First-principles data

We ran LDA on wurtzite GaN with Y on 4.17% of the cation sites (stress-free, one quasi-random Ga46Y2N48 cell) (remark: not checked against measurements) and found that its electromechanical coupling coefficient k_t² is 2.4 %. When an O atom (bonded to 1 In and 2 Ga; 2.94 Å from the defect) at interstitial H (charge -1; as a hydroxyl; nearest metals Ga at 2.4 Å, Zn at 2.5 Å, Ga at 2.6 Å, Zn at 2.6 Å and Zn at 3.0 Å) in low-density amorphous InGaZnO₄ (5.24 g/cm³) is calculated with LAK on r2SCAN geometries (remark: such values missed their lab check; a learned potential made the glass; metals trap two of the electrons, and in HSE06 such forms are almost never as stable as charge +1; includes a lasting rearrangement of the glass), the NQCC C_Q for ¹⁷O is 4.42 MHz. We ran ωB97M-V//r2SCAN+rVV10 on methoxo(methyl)bis(methylcyclopentadienyl)hafnium adsorbed on a full inhibitor layer of bis(dimethylamino)dimethylsilane (bound by SiMe2(NMe2)2 + H* → SiC4H12N* + C2H7N; 2.1 per nm²) on amorphous SiO₂ with 4.1 OH/nm² (surface cell area 1.45 nm²) (remark: not checked against measurements; one patch of a glass that a learned potential made; the slab has a lower form) and found that its molecular adsorption energy, E(surface + molecule) − E(surface) − E(molecule) is -1.06 eV. When Rh (Fm3̄m) ([111] tensile test at a constant confining pressure of 8 GPa, other stresses relaxed, stress and strain measured from the hydrostatically compressed state) is calculated with r2SCAN (remark: run without spin, though a magnetic state lies lower at the highest stress; past the first instability in r2SCAN), the volumetric strain at a tensile strain of 25% is 16.6 % and the volumetric strain at a tensile strain of 27.5% is 18.3 %. We ran rev-vdW-DF2 + harmonic transition-state theory on outward diffusion of H at the Si-terminated tetragonal WSi2(112) surface (the most weakly bound atom of an adsorbed layer of 9.7 H atoms/nm² (8 per cell), with the others left on the surface, from its most stable site up to 2.15 Å deep to that on the surface, no tunneling) (remark: not checked against measurements) and found that its log10 k (k in s⁻¹) at 200 °C is 8.5, its log10 k (k in s⁻¹) at 300 °C is 9.3 and its log10 k (k in s⁻¹) at 400 °C is 9.9. When CH₃C(N)NCH(CH₂)CH₂ adsorbed on CoAl(110) exposing both Al and Co atoms is calculated with rev-vdW-DF2, the net adsorbate charge (Bader partitioning of the electron density) is -2.41 e, the Δφ on adsorption at 0.91 nm² per adsorbate is -1.19 eV and the highest harmonic vibrational frequency of the adsorbate is 3061 1/cm. When the gas-phase dissociative electron attachment e⁻ + NiCl2(NMe3) → NiCl(NMe3) + Cl⁻ is calculated with PBE0-D3(BJ)//ωB97X-D3(BJ) (remark: not checked against measurements), the thermochemical threshold at 0 K is -0.04 eV. We ran PBEsol on r2SCAN+rVV10 geometries on a freestanding (111)-oriented HfO₂ thin film 5 cation layers thick, cut from the ferroelectric orthorhombic Pca2_1 phase (c-axis polarization, per 45 Å² cell: 1 extra OH⁻ on the positive side, 1 extra H⁺ on the negative side) (remark: not checked against measurements) and found that its surface energy γ (mean of both faces, relative to the crystal and free H2O at 0 K) is 1.00 J/m2, its energy with respect to the bulk monoclinic (P21/c) phase and isolated H₂O at 0 K is 340.1 meV per cation, its ΔE_bulk of the parent phase relative to the m-phase (P21/c) is 60.0 meV per cation and its ΔE_rxn per pair of charges added to the faces (clean-slab reference, H₂O consumed, exothermic if negative) is -2.371 eV. We ran PBE0-D3(BJ) on the gas-phase reaction MoH2Cp2 → MoHCp2 + H (remark: not checked against measurements) and found that its enthalpy change for the reaction at 298 K is 269.0 kJ mol⁻¹ and its Δ_rS(298 K, 1 bar) is 125 J/(mol K). When a vacancy of Ti in tetragonal SrTiO3 (I4/mcm) (charge -3, spin 1/2, about C1 symmetry, nucleus: Sr with 12 O at 2.60 to 3.05 Å, 3.05 Å from the atom with the most spin, mean of 2 alike) is calculated with DD-PBE0 on HSE06 geometries (remark: this charge is never the stable one; some of the distortion may be the host's own), the ⁸⁷Sr quadrupole coupling e²Qq/h is 18.5 MHz and the atomic spin population (Voronoi partitioning) is 0.000 electrons. When AlHF₂ on Ir(111) is calculated with r2SCAN+rVV10//rev-vdW-DF2 (remark: the same calculation in rev-vdW-DF2 missed its lab check on binding energies; a bond is so stretched that an adsorbate may be little more than its pieces), the harmonic free energy of adsorption at 10 Pa and 200 °C is -1.86 eV, the harmonic free energy of adsorption at 10 Pa and 300 °C is -1.61 eV and the harmonic free energy of adsorption at 10 Pa and 400 °C is -1.37 eV. When a 5-layer stack of BN in Ab Ca Ab Ba Ac stacking (anion positions in capital letters, lowest atomic plane first) is calculated with optB86b-vdW (remark: not checked against measurements), the absolute VBM position (referenced to the vacuum above) is -5.768 eV and the conduction band edge E_c relative to the vacuum level on the upper side is -1.593 eV.